Crystal  Space group  Case  Theory  Remark  Result
Al₃Sc  Pm3̄m, #221  substrate-free layer, 1.18 nm thick, parallel to the (111) plane, 5 atomic layers thick, top surface covered by an ordered hydrogen overlayer at 3.5 atoms nm⁻², T = 300 K, current ∥ [12̄1]  RPBE on rescaled r2SCAN geometries  not checked against measurements  ballistic Landauer conductance per unit width at μ − EF = -0.2 eV 5.58 G₀/nm; ballistic Landauer conductance per unit width at μ − EF = -0.1 eV 4.86 G₀/nm; ballistic Landauer conductance per unit width at μ − EF = +0.1 eV 5.57 G₀/nm; ballistic Landauer conductance per unit width at μ − EF = +0.2 eV 5.65 G₀/nm
gaseous Ge(thd)2  -  thd: 2,2,6,6-tetramethyl-3,5-heptanedionato  PBE0-D3(BJ)  -  shortest Ge-O distance, centre to ligand 1.946 Å; maximum centre–ligand Ge–O bond distance 2.155 Å; q_IAO of the central Ge 0.83 e; Bader charge of the central Ge atom 1.41 e
a-Si₂N₂O with coverages of 1.7 nm⁻² for NH₂, 3.4 nm⁻² for OH and 3.4 nm⁻² for NH  -  etch step (*NH)2(*O)SiF + HF(g) → (*NH)(*O)SiF2 + *NH2 (HF breaking the Si-N back bond), reactant geometry at the Si center: r(Si-F) = 1.59 Å, r(Si-O) = 1.64 Å, r(Si-N) = 1.69, 1.71 Å, the 1.71 Å bond dissociates, in-plane cell area 1.18 nm²  r2SCAN+rVV10  its edge-sharing tetrahedra may be unusually reactive; one patch of a glass that a learned potential made; one site of one small amorphous model; the surface is metastable, as it has a lower form  dipole change Δμ per cell along the outward surface normal (adsorbed-product state minus starting surface) 0.03 e Å
2H-WS2 (P63/mmc) with As on 6.25% of the S sites (2.3×10²¹ cm⁻³)  -  bulk layered crystal, periodic array of neutral dopants, at the undoped r2SCAN+rVV10 lattice, no spin-orbit coupling  LAK on r2SCAN+rVV10 geometries  the same calculation in HSE06 missed its lab check  calculated change in Eg with doping (host-like valence edge to host-like conduction edge) -0.165 eV
silylated alpha-cristobalite SiO₂ (101) surface, 2.4 O-SiMe3 and 2.4 OH per square nanometer  -  etch step (*O)Si(CH3)3 + SF4(g) → (*O)SiF(CH3)2 + CH3(SF3)(g) (SF4 replacing CH3), 1.63 nm² supercell  HSE06-D3(BJ)//r2SCAN+rVV10  not checked against measurements  E_ads of the reactant prior to reaction (more negative = stronger binding) -0.26 eV; energy change of reaction, separated reactants to products after desorption -1.89 eV; ΔE (separated reactants → separated products, best site) -2.14 eV; reaction energy before product desorption, relative to the separated reactants -2.48 eV
Al  Fm-3m  Os on Al's site  DFT (r2SCAN)  -  point-defect relaxation volume from a 216-site supercell calculation -8.3 Å³; minimum interatomic distance between the defect atom and Al 2.75 Å
a Ge dangling bond (backed by two Si and one Ge) near the interface of SiO2 on relaxed Si0.25Ge0.75(001)  -  0.9 Å into the Si0.25Ge0.75 from interface 1, total charge 0, reaction: Ge• + H2 → Ge-H + H  LC-ωPBE  one path at one site in one model; the released atom ends up bonded, not free; the same calculation in HSE06 missed its lab check  IS energy referenced to the separated reactants, neutral dangling bond and gas-phase H₂ 0.06 eV; energy of the transition state with respect to the neutral dangling bond plus free H₂ 1.14 eV; energy of the separated products relative to the separated reactants 1.13 eV
alpha-Al2O3  R-3c  In on Al's site, charge +1, spin 1/2, about C1 symmetry, nucleus: In with 6 O at 1.99 to 2.37 Å, part of the defect, 2.37 Å from the atom with the most spin  hybrid DFT (HSE06)  the isotropic part lacks core polarization  smallest-magnitude principal component of the indium-115 hyperfine interaction -151 MHz; principal ¹¹⁵In hyperfine coupling constant of intermediate magnitude -163 MHz; largest-magnitude principal component of the indium-115 hyperfine interaction -165 MHz
NH₂ adsorbed on C49 TiSi₂(021) with Si termination (a < c < b setting)  -  -  rev-vdW-DF2  -  q_Bader(ads) -0.71 e; change in work function due to adsorption of one adsorbate per 1.36 nm² -0.37 eV; harmonic ν_max of the adsorbate 3431 1/cm
a-GaZnO (Ga:Zn = 1:5)  -  O atom (bonded to 4 Zn; 3.86 Å from the defect) at interstitial H (charge +1; as a hydroxyl; nearest metals Zn at 2.4 Å, Zn at 2.6 Å, Zn at 2.6 Å, Zn at 2.6 Å and Zn at 2.7 Å)  DFT (r2SCAN)  such values missed their lab check; a learned potential made the glass  ¹⁷O C_Q 2.74 MHz; electric-field-gradient (EFG) asymmetry η 0.59
Ta2NiSe5  Cmcm  r2SCAN structure, axes a < b < c  r2SCAN+SOC + Boltzmann transport with a constant relaxation time  the same calculation in r2SCAN missed its lab check on Hall coefficients for a constant mean free path; without dispersion, so weakly bound layers or chains may lie too far apart; the mean Hall coefficient's sign depends on the scattering that is assumed; so anisotropic that a polycrystal's value can lie far from the mean  ordinary RH at 295 K (H ∥ a, low-field limit, negative if electron-like) 9.58 ×10⁻¹⁰ m³/C; ordinary RH (B ∥ b, B → 0, 295 K) 180 ×10⁻¹⁰ m³/C; normal Hall coefficient at 295 K in a weak magnetic field parallel to c (negative for n-type conduction) -41.8 ×10⁻¹⁰ m³/C; directionally averaged low-field Hall coefficient R0 at T = 295 K 49.1 ×10⁻¹⁰ m³/C
NH₂/NH-terminated amorphous Si₃N₄ (4.3 NH₂/nm², 4.3 NH/nm²)  -  reaction N-H* + Ru(tmm)(CO)3 → N-Ru(CO)3(tmm·H)* (Ru(tmm)(CO)3 = tricarbonyl(trimethylenemethane)ruthenium) at a full inhibitor layer of benzotriazole (bound by benzotriazole + NH2* → C6H4N3* + NH3; 3.4 per nm²), less one molecule per cell,, surface cell area 1.16 nm²  ωB97M-V//r2SCAN+rVV10  not checked against measurements; its edge-sharing tetrahedra may be unusually reactive; one patch of a glass that a learned potential made; the slab has a lower form  reaction energy to the adsorbed products, relative to the separated reactants 0.22 eV